| formula | space group | case | theory | work function φ [eV] |
|---|---|---|---|---|
| Ta<sub>2</sub>CrB<sub>2</sub> | No. 127 | (110) surface plane, outermost layer a half-occupied layer of B, subsurface Ta | r2SCAN | 4.8 |
| Ti<sub>3</sub>CN<sub>2</sub> | No. 71 | (010) surface plane, outermost layer Ti<sub>3</sub>CN<sub>2</sub>, subsurface Ti<sub>3</sub>CN<sub>2</sub> | r2SCAN | 3.1 |